Calculated properties

crystal & symmetry & case & theory & remark & result & experiment \\
\hline
ZrTi2N3 & C2/m & (100) surface, 6.5 Å film & DFT-PBEsol & - & DOS within ~0.2 eV of E_F 0.412 states/eV per atom & - \\
R8 Ge & R-3 & (11-20) surface, 7.5 Å film, hydrogen-capped & DFT-PBE & - & excess energy per unit surface area vs. the bulk and free H2 molecules 0.465 J/m² & - \\
MoVW2ScHf & Cm, #8 & - & DFT-PBEsol & - & ΔH_f 0.0 eV atom⁻¹ & - \\
Ni2PtRuZr2Si4 & C222, #21 & - & DFT-PBE & - & calculated density 7.910 g/cc; average nearest-neighbor distance ⟨d_NN⟩ 2.451 Å; a 5.429 Å; b-axis length 10.08 Å; lattice parameter c 5.433 Å; average distance between Ru and its 4 nearest neighbours 2.325 Å & - \\
rutile-type ZrO2 & P42/mnm, #136 & (100)-oriented surface, 12.3 Å thick layer & DFT-PBEsol & - & CBM depth below vacuum 3.9 eV & ZrO2 (phase not stated): electron affinity 2.5 eV \\
rock-salt ScN & Fm-3m, #225 & (001)-oriented surface, 6.8 Å thick layer & DFT (LDA) & - & specific surface energy 1.5 J/m² & - \\
RuTiO4 & Cmmm, #65 & - & r2SCAN+D3(BJ) & doubtful & volume 11 A^3/atom & - \\
CdZnSe2O6 & P21/c, #14 & - & DFT-PBEsol & - & ΔH_f -1.1 eV atom⁻¹ & - \\
Sn4Pb2Se3Te3 & P2/m, #10 & In incorporated on the Sn sublattice (In_Sn) (site 2 of 2), 1 out of 8 & DFT-r2SCAN & doubtful: the cells may differ in a second way, such as a distortion that only some of them made, so their differences needn't come from the stated change & substitution energy -0.1 eV & - \\
Ag4BrI3 & P3m1, #156 & - & DFT-PBEsol & - & a 4.518 Å; lattice parameter c 14.65 Å & - \\
FeTeSe & Pmn21, #31 & (100)-oriented surface, 9.3 Å thick layer & DFT-PBEsol & doubtful & electron work function 4.9 eV & - \\
PbSn2Si & Pmm2, #25 & In incorporated on the Pb sublattice (In_Pb), doped with 12.5% indium & PBE+D3(BJ) & - & DOS within ~0.4 eV of E_F 0.149 states/eV per atom & - \\